DFT results

crystal & system & theory & remark & result \\
\hline
4H-carborundum & complex formed by vanadium replacing silicon and a vacant carbon site, on the C h site and the Si h site, net spin polarization 1 μB in the 0 charge state and 0 μB in the -1 charge state & DD-r2SCAN & the spin is unsure; a lower electronic state was found; such values missed their lab check & E$_{em}$^vert (e⁻ capture, initial q = 0) 0.93 eV; vertical electron photoionization energy of the defect in charge state -1 2.21 eV; classical (Franck-Condon) emission energy for radiative hole capture at charge -1 1.30 eV; vertical excitation energy from the VBM to the defect level, initial charge state 0 2.57 eV \\
reaction Ni(dmap)2(g) + 2 BH3(g) → Ni(s) + 2 BH2OCH(CH2N(CH3)2)(CH3)(g) + H2(g) & dmap: 1-dimethylamino-2-propoxide & RPBE//rev-vdW-DF2 & this method missed its lab check, putting depositions too far uphill & electronic reaction energy ΔE$_r$ -4.36 eV; ΔG at 200 °C with each gas at 1 bar -4.19 eV; ΔG at 300 °C with each gas at 1 bar -4.18 eV; ΔG at 400 °C with each gas at 1 bar -4.16 eV \\